| Formula | Space group | Case | Functional | Cell volume per atom [Å³ per atom] |
|---|---|---|---|---|
| Al2S2Te | C2/m, monoclinic | - | r2SCAN+D3(BJ) | 23.8 |
| AuClCs2 | Cmcm, orthorhombic | +1.2% (001) biaxial strain | GGA-PBEsol | 40.6 |